Calculated properties

Crystal  Symmetry  Case  Functional  Calculated E_g [eV]
YRu2Ge2  I4/mmm  (100) slab, t_film = 4.2 Å  HSE06  0.00
ScPdAu4  -  thin film exposing the (010) face, film thickness ~9 Å, plane indexed on the ordered lattice, Zn replacing the outermost Au atoms  HSE06  0.00